Computed values

* Au4InSn2Sb (space group #25): PET-OMat-S (machine-learned potential) formation energy -0.15 eV per atom
* SiPd2 (space group #139): r2SCAN formation energy -0.50 eV per atom [expt.: SiPd2 (P-62m): formation enthalpy = -240 kJ/mol, or -0.828 eV/atom (298 K)]
* Mg2La3YO8 (space group #38): LDA formation energy -3.51 eV per atom
* Na2SiAsP (space group Ima2): PET-OMAD-S (machine-learned potential) formation energy -0.38 eV per atom
* ZrScFe7 (space group #8): PBEsol formation energy -0.18 eV per atom
* NiCu (space group #221): RPA@PBEsol (remark: doubtful: it includes the strain energy of another functional's geometry) formation energy 0.12 eV per atom
* GaSb2Se (space group R3m): PBEsol formation energy -0.15 eV per atom
* CClN (space group #160): r2SCAN+D3(BJ) formation energy 0.29 eV per atom
* Al2TiN3 (space group #65): r2SCAN+SOC formation energy -1.47 eV per atom
* MoRuCo2 (space group #139): PBEsol formation energy 0.01 eV per atom
* scheelite-type BaMoO4 (space group I41/a): LAK (remark: doubtful: it includes the strain energy of another functional's geometry) formation energy -2.89 eV per atom [expt.: formation enthalpy = -1545.6 kJ/mol (precipitated)]
* Y4AuAsSe2 (space group #10): SevenNet-l3i5 (machine-learned potential) formation energy -1.47 eV per atom
* MoSbF6 (space group #147): PBEsol (remark: not the ground state; doubtful: the cells may be in different spin or electronic states, so their differences needn't come from the stated change) formation energy -2.19 eV per atom
* ordered CaAuSi0.75Ge0.25 (space group #146): PBEsol formation energy -0.62 eV per atom
* SmAg2Zn (space group #15): r2SCAN formation energy -0.24 eV per atom
* YLu2Hg3 (space group #123): PBEsol formation energy -0.56 eV per atom
* C2N4O4Te3 (space group #15): HSE06+D3(BJ) (remark: doubtful: it includes the strain energy of another functional's geometry) formation energy 0.50 eV per atom
* YScGaN3 (space group Imm2): AM05 (remark: doubtful: it includes the strain energy of another functional's geometry) formation energy -1.35 eV per atom
* AgScPt2Ga2 (space group P-3m1): r2SCAN-L formation energy -0.72 eV per atom
* La2AsSe (space group #15): r2SCAN formation energy -2.11 eV per atom
* HfVPtS6 (space group Cm): rVV10 formation energy -0.98 eV per atom
* ZrPt3Se6Te2 (space group #156): MACE-MPA-0 (machine-learned potential) (remark: doubtful: it includes the strain energy of another functional's geometry) formation energy -0.61 eV per atom
* Ti3Ni5 (space group #65): BEEF-vdW (remark: doubtful: it includes the strain energy of another functional's geometry) formation energy -0.34 eV per atom
* Hf5Cd3 (space group P4/mmm): rSCAN (remark: doubtful: it includes the strain energy of another functional's geometry) formation energy -0.08 eV per atom